Computed values

formula; case; theory; remark; result
hydroxylated β-Ga2O3(010), with 5.8 terminal OH and 5.8 bridging OH per nm², after replacing 0.7 OH per nm² by Br; reaction OH(surface) + HBr(g) → Br(surface) + H2O(g), 1.37 nm² cell; HSE06//r²SCAN+rVV10; not checked against measurements; cumulative average reaction energy up to this coverage, starting from zero -0.68 eV
initially bare Mo(100), after adsorbing 20.2 Cl per nm²; reaction Cl(g) → Cl(surface), 0.79 nm² cell; r²SCAN+rVV10; "this method missed its lab check; a rebuilt layer, which a real surface needn't reach; r2SCAN+rVV10's magnetism here may be an artefact"; cumulative average reaction energy up to this coverage, starting from zero -3.32 eV
initially clean Cu(100) after adsorption of 3.9 N atoms per nm²; reaction 1/2 N2(g) → N(surface), 1.01 nm² cell; rev-vdW-DF2//r²SCAN+rVV10; r2SCAN+rVV10 missed its lab check; "cumulative average reaction energy up to this coverage, starting from zero 0.34 eV; mean differential reaction energy over the coverage step from 1.0 per nm² to this coverage 0.29 eV"
Si(100)-(2×1):H (one H on each dimer atom) with 3.4 H per nm² replaced by Br; reaction H(surface) + 1/2 Br2(g) → Br(surface) + 1/2 H2(g), 1.18 nm² cell; HSE06//r²SCAN+rVV10; r2SCAN+rVV10 missed its lab check on metals; cumulative average reaction energy up to this coverage, starting from zero -1.25 eV
HBr-adsorbed AlN(10-10) (surface density 4.3 HBr nm⁻², no preadsorbed species); reaction HBr(g) → HBr(surface, split or whole), 0.93 nm² cell; RPBE//r²SCAN+rVV10; not checked against measurements; "cumulative average reaction energy up to this coverage, starting from zero -2.87 eV; mean differential reaction energy over the coverage step from 3.2 per nm² to this coverage -2.81 eV"
hydroxylated m-HfO2(-111) (2.3 nm⁻² terminal OH, 2.3 nm⁻² bridging OH) with 3.1 nm⁻² adsorbed HCl; reaction HCl(g) → HCl(surface, split or whole), 1.31 nm² cell; HSE06//r²SCAN+rVV10; "not checked against measurements; a rebuilt layer, which a real surface needn't reach"; "cumulative average reaction energy up to this coverage, starting from zero -1.51 eV; mean differential reaction energy over the coverage step from 1.5 per nm² to this coverage -1.40 eV"
HF-adsorbed GaN(10-10) (surface density 3.0 HF nm⁻², no preadsorbed species); reaction HF(g) → HF(surface, split or whole), 0.99 nm² cell; RPBE//r²SCAN+rVV10; not checked against measurements; "cumulative average reaction energy up to this coverage, starting from zero -2.33 eV; mean differential reaction energy over the coverage step from 2.0 per nm² to this coverage -2.06 eV"
initially bare Si0.5Ge0.5(100), with buckled dimers (p(2×2)), after adsorbing 3.3 F per nm²; reaction F(g) → F(surface), 1.23 nm² cell; HSE06//r²SCAN+rVV10; "r2SCAN+rVV10 missed its lab check on metals; one random arrangement of the alloy"; cumulative average reaction energy up to this coverage, starting from zero -5.34 eV